Computed values

Calculations on rutile SnO₂ (sheared by +0.75% between the [110] and [001] axes) with DFT-HSE06 (remark: doubtful: two programs disagree under PBEsol) yield a theoretical minimum direct band gap of 2.901 eV. When SnO2 (P42/mnm) is measured, the band gap is 3.6 eV (n-type). With DFT-PBEsol, we obtain for Cu₂Pt₃Fe (P4/mmm) a near-Fermi-level density of states (DOS, window half-width ≈ 0.2 eV) of 0.543 states/eV per atom, a degree of spin polarisation around EF of -45.36 % and a largest local spin magnetic moment μ_spin of 3.191 μ_B. With DFT-r2SCAN, we obtain for MnTa3B4 (Pmm2) a mean atomic volume of 10.7 Å3/atom. Calculations on TiCdTeO₆ (P-31c) with DFT-HSE06 yield a theoretical band-gap energy of 3.94 eV. Calculations on Nb₂CrCN₂ (I4/mmm) with v2-sregTM yield a near-Fermi-level density of states (DOS, window half-width ≈ 0.2 eV) of 0.408 states/eV per atom, a degree of spin polarisation around EF of 5.75 % and a largest local spin magnetic moment μ_spin of 1.935 μ_B. Calculations on LiZrPdAl (P-43m) with DFT-HSE06 yield a near-Fermi-level density of states (DOS, window half-width ≈ 0.4 eV) of 0.195 states/eV per atom. Calculations on ScLaLi₆ (P4/mmm) (at the lattice parameters of Mg₆LaSc) with DFT-r2SCAN yield a mean distance to the closest neighbouring atom of 3.115 angstrom and a d_avg (Li site to first-shell neighbours) of 3.357 angstrom. With GLLB-SC, we obtain for Li₂Ca₂STeF₂ (P4mm) a harmonic mean of the directional hole effective masses of 0.596 m0. Calculations on PdTl2F5 (P4/mmm) with DFT-PBEsol yield a formation energy from the elements of -1.53 eV atom⁻¹. Calculations on ZnAuNi₂ (I4/mmm) (under biaxial strain of -2.25% in the (001) plane, other dimensions fixed) with r²SCAN-L yield a theoretical band-gap energy of 0.00 eV. With DFT-HSE06, we obtain for matlockite-type BaFI (P4/nmm) a theoretical minimum direct band gap of 4.910 eV. Calculations on Sn₂InZn₂ (I4/mmm) with PET-OMAD-S (machine-learned potential) yield a minimum optical phonon frequency ω_min at the Γ point (imaginary modes negative) of 58.28 1/cm.